Simulation summary

AlGaPSb in Pmc2_1; TM; volume: 24.1 Å³ per atom